- K2SrSnBr6 [R3], neutral Br vacancy (site 1 of 2), 30-atom cell: r2SCAN+D3(BJ) total spin magnetic moment of the cell 1 μB, maximum atom-resolved spin moment 0.374 μB
- C₂Co₃O₁₀Se₂ [C2/m], Ir-for-Co substitution (Ir_{Co}) (site 1 of 2), substituted fraction x = 1/6: r²SCAN total spin magnetic moment of the cell 14 μB, maximum atom-resolved spin moment 2.626 μB